DFT (PBEsol) run on ilmenite CdSnO3(0001) surface, 10.0 Å film finished: calculated minimum direct band gap = 1.637 eV; vs measured: bulk CdSnO3 (ilmenite, R-3): band gap 3.07 eV
r2SCAN meta-GGA run on YPtBi (F-43m), (110) surface, 11.9 Å film (remark: doubtful: the gap is so narrow that the bands may be crossed or inverted) finished: calculated minimum direct band gap = 0.140 eV